Calculations on the 11 non-hydroxyl O atoms (those within 4 Å of the defect) at interstitial H (charge +1; as a hydroxyl; nearest metals Ga at 2.5 Å, Ga at 2.5 Å, In at 2.7 Å, In at 2.7 Å and In at 3.0 Å) in a-InGaZnO4 obtained at a quenching rate of 3 K ps⁻¹ with r2SCAN (remark: not checked against measurements; a learned potential made the glass; without the cell's charged background, about 0.2 eV higher per unit of positive charge) yield a mean initial-state O 1s binding-energy shift (relative to the same atoms without the defect) of 0.09 eV.